First-principles data

We ran the Boltzmann equation for a metal (on r2SCAN's electron-phonon coupling, with PBEsol's spin-orbit correction) on monoclinic MoTa₂S₆ (#8) and found that its electron MFP at 300 K (r²SCAN, incl. SOC correction if any) is 1.3 nm, its phonon contribution to the electrical resistivity at 300 K at the r2SCAN level, with any spin-orbit coupling (SOC) correction included is 199.73 μΩ·cm, its r2SCAN resistivity of a square wire of width 8 nm at 300 K, including any spin-orbit correction is 146.0 μΩ·cm, its τ_Drude (300 K, r2SCAN, SOC-corrected where applicable) is 3.5 fs, its electrical resistivity anisotropy ratio (max/min) is 123.44 and its electrical resistivity due to phonon scattering at 300 K along the least resistive direction is 132.33 μΩ·cm.
When orthorhombic PbLa₂Si₂ (#65) is calculated with the Boltzmann equation for a metal (on r2SCAN's electron-phonon coupling, with PBEsol's spin-orbit correction), the electron MFP at 300 K (r²SCAN, incl. SOC correction if any) is 4.4 nm, the electron-phonon resistivity ρ_e-ph at T = 300 K is 52.85 μΩ·cm, the r2SCAN resistivity of a square wire of width 8 nm at 300 K, including any spin-orbit correction is 41.5 μΩ·cm, the τ_Drude (300 K, r2SCAN, SOC-corrected where applicable) is 7.8 fs, the ratio of worst-direction to best-direction resistivity in r2SCAN, after any SOC correction is 2.87 and the r2SCAN electron-phonon resistivity at 300 K in the lowest-resistivity direction, including any SOC correction is 32.79 μΩ·cm.
We ran the Boltzmann equation for a metal (on r2SCAN's electron-phonon coupling, with PBEsol's spin-orbit correction) on tetragonal Th₃BiTe₂ (#123) and found that its electron MFP at 300 K (r²SCAN, incl. SOC correction if any) is 9.8 nm, its phonon contribution to the electrical resistivity at 300 K at the r2SCAN level, with any spin-orbit coupling (SOC) correction included is 27.35 μΩ·cm, its r2SCAN resistivity of a square wire of width 8 nm at 300 K, including any spin-orbit correction is 37.4 μΩ·cm, its τ_Drude (300 K, r2SCAN, SOC-corrected where applicable) is 14.3 fs, its ratio of worst-direction to best-direction resistivity in r2SCAN, after any SOC correction is 1.31 and its r2SCAN electron-phonon resistivity at 300 K in the lowest-resistivity direction, including any SOC correction is 25.17 μΩ·cm.
We ran the Boltzmann equation for a metal (on r2SCAN's electron-phonon coupling, with PBEsol's spin-orbit correction) on tetragonal dihafnium silicide (Hf₂Si) (#140) and found that its electron MFP at 300 K (r²SCAN, incl. SOC correction if any) is 10.1 nm, its phonon contribution to the electrical resistivity at 300 K at the r2SCAN level, with any spin-orbit coupling (SOC) correction included is 24.37 μΩ·cm, its r2SCAN resistivity of a square wire of width 8 nm at 300 K, including any spin-orbit correction is 23.0 μΩ·cm, its τ_Drude (300 K, r2SCAN, SOC-corrected where applicable) is 16.7 fs, its ratio of worst-direction to best-direction resistivity in r2SCAN, after any SOC correction is 2.38 and its r2SCAN electron-phonon resistivity at 300 K in the lowest-resistivity direction, including any SOC correction is 14.95 μΩ·cm.